DFT results

| Crystal | Theory | Interface dipole potential [eV] |
|---|---|---|
| GeAsSe(001) (Pnna) with a LaAlO3(01-12) (R-3c) overlayer | r²SCAN+rVV10 | -0.625 |
| ZnGa2O4(100) (Fd-3m) with a SrF2(110) (Fm-3m) overlayer, coincidence cell 2 | r²SCAN+rVV10 | -2.23 |